Simulation summary

| crystal | space group | theory | total magnetic moment per atom [Bohr magnetons per atom] |
|---|---|---|---|
| Rb2LiVO4 | I-4, No. 82 | r²SCAN | 0.00 |